Calculated properties

According to r2SCAN+U, TiCr2FeO6 (P1) has an occupation n_3d per Fe atom of 6.2, a barycentre of the filled part of the Fe 3d band referenced to the valence band edge Ev of -3.49 eV, an occupation n_3d per Cr atom of 4.1, a barycentre of the filled part of the Cr 3d band referenced to the valence band edge Ev of -3.30 eV, an occupation n_3d per Ti atom of 1.9 and a barycentre of the filled part of the Ti 3d band referenced to the valence band edge Ev of -5.09 eV.
At the r²SCAN level, Ga5Ac3PbO14 (P321) shows an occupation n_6s per Pb atom of 0.9, a barycentre of the filled part of the Pb 6s band referenced to the valence band edge Ev of -6.59 eV, an occupation n_6p per Pb atom of 0.9, a barycentre of the filled part of the Pb 6p band referenced to the valence band edge Ev of -2.92 eV, an occupation n_4s per Ga atom of 0.5 and a barycentre of the filled part of the Ga 4s band referenced to the valence band edge Ev of -4.91 eV.
At the r²SCAN level, Ga3SiCN3 (Pm) shows an occupation n_2p per C atom of 3.7, a barycentre of the filled part of the C 2p band referenced to the valence band edge Ev of -2.42 eV, an occupation n_2p per N atom of 4.3 and a barycentre of the filled part of the N 2p band referenced to the valence band edge Ev of -3.36 eV.
At the r2SCAN+rVV10 level, C11H12Cl3N2O2PS (P-1) shows an occupation n_2p per C atom of 2.8, a barycentre of the filled part of the C 2p band referenced to the valence band edge Ev of -5.27 eV, an occupation n_1s per H atom of 0.7, a barycentre of the filled part of the H 1s band referenced to the valence band edge Ev of -6.26 eV, an occupation n_3p per P atom of 1.7 and a barycentre of the filled part of the P 3p band referenced to the valence band edge Ev of -5.56 eV.
At the r²SCAN level, SrMgGa2Al2 (P-3m1) shows an occupation n_4s per Ga atom of 1.2, a mean energy of the filled gallium 4s states measured from the Fermi level of -6.41 eV, an occupation n_4p per Ga atom of 2.7, a mean energy of the filled gallium 4p states measured from the Fermi level of -2.78 eV, an occupation n_3p per Al atom of 2.3 and a mean energy of the filled aluminum 3p states measured from the Fermi level of -3.32 eV.
According to r²SCAN, VNbBaO6 (P3) has an occupation n_2p per O atom of 4.9 and a barycentre of the filled part of the O 2p band referenced to the valence band edge Ev of -1.96 eV.
At the r²SCAN level, Ag2TeS (C2) shows an occupation n_3p per S atom of 4.8 and a mean energy of the filled sulfur 3p states measured from the Fermi level of -3.14 eV.
At the r²SCAN level, Sn2Lu (Cmcm) shows an occupation n_5d per Lu atom of 2.3, a mean energy of the filled lutetium 5d states measured from the Fermi level of -2.43 eV, an occupation n_4f per Lu atom of 14, a mean energy of the filled lutetium 4f states measured from the Fermi level of -5.21 eV, an occupation n_5s per Sn atom of 1.4 and a mean energy of the filled tin 5s states measured from the Fermi level of -7.24 eV.
According to r²SCAN, Al2Pd2Ca (I4/mmm) has an occupation n_4d per Pd atom of 9.4, a mean energy of the filled palladium 4d states measured from the Fermi level of -3.80 eV, an occupation n_3p per Al atom of 2.3 and a mean energy of the filled aluminum 3p states measured from the Fermi level of -2.87 eV.
According to r2SCAN+rVV10, Bi2PdRhSr (P2_1/m) has an occupation n_4d per Rh atom of 8.6, a mean energy of the filled rhodium 4d states measured from the Fermi level of -2.19 eV, an occupation n_4d per Pd atom of 9.4, a mean energy of the filled palladium 4d states measured from the Fermi level of -3.12 eV, an occupation n_6s per Bi atom of 1.8 and a mean energy of the filled bismuth 6s states measured from the Fermi level of -11.38 eV.
According to r²SCAN, ScHfAg (Cmcm) has an occupation n_3d per Sc atom of 1.8, a mean energy of the filled scandium 3d states measured from the Fermi level of -1.46 eV, an occupation n_5d per Hf atom of 3.2, a mean energy of the filled hafnium 5d states measured from the Fermi level of -1.46 eV, an occupation n_4d per Ag atom of 9.7 and a mean energy of the filled silver 4d states measured from the Fermi level of -5.28 eV.
According to r²SCAN, InTaHf2 (P4/mmm) has an occupation n_5d per Hf atom of 3.0, a mean energy of the filled hafnium 5d states measured from the Fermi level of -1.62 eV, an occupation n_5d per Ta atom of 4.1, a mean energy of the filled tantalum 5d states measured from the Fermi level of -1.29 eV, an occupation n_5s per In atom of 1.1 and a mean energy of the filled indium 5s states measured from the Fermi level of -6.11 eV.